First-principles data

an O vacancy decorated with 2 F near the interface of amorphous SiO2 on amorphous InGaZnO4 (model no. 2) (3.2 Å into the a-InGaZnO4 from interface 1) was studied in r2SCAN (remark: one site in one model; a nearby site is lower; a lower state of another sort isn't counted; a lower structure may be missing; includes a wider rearrangement of the stack; not checked against measurements), where its energy change on passivation, atoms exchanged with F2 molecules, Fermi level at midgap of amorphous InGaZnO4 (negative if exothermic) equals -7.20 eV and its reaction energy of defect + 2 HF → passivated defect + H2 (negative if exothermic), Fermi level at mid-gap of amorphous InGaZnO4 equals -1.57 eV.
a regular C-C bond with added F near the interface of SiO2 on the polar faces of 4H-SiC (model 4) (depth 1.1 Å in the 4H-SiC, SiO2 on Si-face (0001), interface 1) was studied in r2SCAN (remark: one site in one model; the passivant doesn't stay bonded at the defect; not checked against measurements), where its energy of the passivation reaction with atoms taken from or returned to F2 molecules, for a Fermi level in the middle of the 4H-SiC band gap (negative when exothermic) equals -2.19 eV and its passivation reaction energy (negative if exothermic) from HF, releasing 1/2 H2 (Fermi level at mid-gap of 4H-SiC) equals 0.63 eV.